When Au₂Zn₇ [P-3m1, #164] is calculated with r2SCAN, the Au 5d orbital occupancy per atom is 9.8, the occupied Au 5d band centre relative to EF is -5.73 eV, the Zn 3d orbital occupancy per atom is 10 and the occupied Zn 3d band centre relative to EF is -8.29 eV. When La₂Ir₄As₃P [P-4m2, #115] is calculated with r2SCAN, the As 4s orbital occupancy per atom is 1.5, the occupied As 4s band centre relative to EF is -12.33 eV, the As 4p orbital occupancy per atom is 3.4, the occupied As 4p band centre relative to EF is -4.90 eV, the P 3p orbital occupancy per atom is 3.5 and the occupied P 3p band centre relative to EF is -4.78 eV. We ran r2SCAN on SrRuO3 [C2221] and found that its Ru 4d orbital occupancy per atom is 6.0, its occupied Ru 4d band centre relative to EF is -4.19 eV, its O 2p orbital occupancy per atom is 5.0 and its occupied O 2p band centre relative to EF is -4.47 eV. We ran r2SCAN on LaYF₆ [P4₂/m, #84] and found that its La 5d orbital occupancy per atom is 0.8, its band center ε_5d − E_VBM of occupied La states is -1.97 eV, its La 4f orbital occupancy per atom is 0.2, its band center ε_4f − E_VBM of occupied La states is -1.08 eV, its Y 4d orbital occupancy per atom is 0.9 and its band center ε_4d − E_VBM of occupied Y states is -1.91 eV. We ran r2SCAN+rVV10 on C₇H₅Br₂NO₂ [P-1, #2] and found that its C 2p orbital occupancy per atom is 2.7, its band center ε_2p − E_VBM of occupied C states is -5.49 eV, its H 1s orbital occupancy per atom is 0.6, its band center ε_1s − E_VBM of occupied H states is -7.05 eV, its O 2p orbital occupancy per atom is 4.6 and its band center ε_2p − E_VBM of occupied O states is -5.40 eV. We ran r2SCAN on YPaGe2O8 [I-4m2] and found that its Ge 4s orbital occupancy per atom is 0.6, its band center ε_4s − E_VBM of occupied Ge states is -6.49 eV, its Ge 4p orbital occupancy per atom is 0.9, its band center ε_4p − E_VBM of occupied Ge states is -3.55 eV, its O 2p orbital occupancy per atom is 4.9 and its band center ε_2p − E_VBM of occupied O states is -1.86 eV. When La3PaS7 [Cmcm] is calculated with r2SCAN+rVV10, the S 3p orbital occupancy per atom is 4.6 and the band center ε_3p − E_VBM of occupied S states is -1.99 eV. When Zr₂Co₂In [P4/mbm, #127] is calculated with r2SCAN, the Zr 4d orbital occupancy per atom is 3.2, the occupied Zr 4d band centre relative to EF is -2.09 eV, the Co 3d orbital occupancy per atom is 7.8, the occupied Co 3d band centre relative to EF is -2.16 eV, the In 5s orbital occupancy per atom is 1.1 and the occupied In 5s band centre relative to EF is -6.20 eV.